First-principles data

Crystal	Space group	System	Theory	Result
Ni4Co4Ga3O16	P-4m2	-	r²SCAN	volume 10 Å³/atom
arsenic anhydride	Pnma	(100) slab	r²SCAN+rVV10	surface energy 1.1 J/m2
ZnNiPt3O8	R-3m	-	r²SCAN+U	formation energy -0.9 eV/atom
delafossite CuCoO2	-	(11-20) slab, spin-restricted	r²SCAN	surface energy 1.8 J/m2